Simulation summary

Q: What does r²SCAN+rVV10 give for a (231)-oriented surface of tetragonal ordered Sn$_{0.1}$Ge$_{0.9}$ (space group I$\bar{4}$) (remark: may be polar)?
A: The surface energy γ is 1.22 J/m².

Task: estimate the hybrid DFT (HSE06) result for tetragonal Ag$_{2}$CdGeSe$_{4}$ (space group I$\bar{4}$).
Answer: calculated minimum direct band gap 1.16 eV and calculated band gap with SOC 1.08 eV

Q: What does r²SCAN+rVV10 give for rhombohedral Cs$_{5}$Y$_{4}$O$_{8}$ (space group R$\bar{3}$m)?
A: The mass per unit volume is 4.00 g/cm^3, the energy above the convex hull of competing phases is 157 meV/atom, the cohesive energy is 5.23 eV atom⁻¹ and the N(E$_{F}$) is 0.13 per eV per atom.

Q: What does DFT (r2SCAN) give for a (0001)-oriented surface of rhombohedral MgHfO$_{3}$ (space group R$\bar{3}$)?
A: The surface energy γ is 1.07 J/m².

Task: estimate the DFT (r2SCAN) result for the (-111) surface of Cu5InSi2Se8 (space group P1).
Answer: surface energy γ 0.38 J/m²

Task: estimate the r²SCAN+U+rVV10 result for trigonal CaMnSbO$_{7}$ (space group P$\bar{3}$).
Answer: net magnetization 0.00 μB/atom

Q: What does BEEF-vdW give for orthorhombic Sc$_{3}$Zr$_{3}$Ni$_{2}$ (space group Amm2)?
A: The calculated band-gap energy is 0.00 eV.

Task: estimate the DFT-PBEsol result for tetragonal Cs$_{3}$KRa$_{4}$Bi$_{4}$Te$_{4}$O$_{24}$ (space group P$\bar{4}$2m).
Answer: formation energy per atom -1.67 eV atom⁻¹